DFT results

crystal	symmetry	case	method	remark	result
C32H28Br2N8O2	P-1	-	r²SCAN+rVV10	-	2p orbital population per N atom (occupied states) 3.3; occupied N 2p band centre relative to the VBM -4.12 eV; 4p orbital population per Br atom (occupied states) 5.0; occupied Br 4p band centre relative to the VBM -2.42 eV
BaWN3	P1	-	HSE06	-	computed smallest direct gap 2.17 eV; computed energy gap including spin-orbit interaction 1.73 eV; computed min. direct gap (incl. SOC) 2.17 eV
Dy3SnC	Pm-3m	-	r2SCAN	-	plasma energy 3.30 eV; RMS Fermi velocity 4.93 ×10⁵ m/s; product of resistivity and mean free path 22.4 ×10⁻¹⁶ Ω m²
KCo2PdCl8	P-1	-	r²SCAN+U+rVV10	-	magnetization 0.20 T
Y8BTe4S3	R-3m	-	r²SCAN+rVV10	-	shear modulus G 51.2 GPa; Young's modulus E 126 GPa; negative ratio of transverse to axial strain 0.23; theoretical density 5.59 g/cm^3; B 78.5 GPa; AU 0.65
Cu2(AsO4)Cl	P2_1/m	-	r²SCAN+U	-	distance between the nearest arsenic and oxygen atoms 1.65 Å; distance between the nearest copper and oxygen atoms 1.88 Å; distance between the nearest copper and chlorine atoms 2.40 Å
Mg5AgIn6	Immm	-	r2SCAN	-	atomic volume 22 Å^3/atom
RuPdIn2	P4/mmm	99Ru Mössbauer spectrum	r2SCAN	-	chemical isomer shift of Ru relative to ruthenium metal -0.81 mm/s; quadrupole coupling eQV_zz at the Ru site 0.16 mm/s; main component Vzz of the EFG tensor at Ru 2.06 ×10²¹ V/m²; electric field gradient asymmetry η at the ruthenium nucleus 0.00
K3HoV2O8	P-3m1	-	HSE06	4f levels left out	computed smallest direct gap 5.10 eV
Rb3Tl3CaCl8	R-3m	-	r²SCAN+rVV10	-	formation energy per atom -1.9 eV per atom
LaEuGa3O7	Cmm2	-	r2SCAN	-	ρλ along the worst axis 236 ×10⁻¹⁶ Ω m²; transport spin polarization -7 %
BaSrAgBi	F-43m	-	r²SCAN+rVV10	-	elastic stiffness constant C11 65.1 GPa; elastic stiffness constant C12 17.5 GPa; elastic stiffness constant C44 17.4 GPa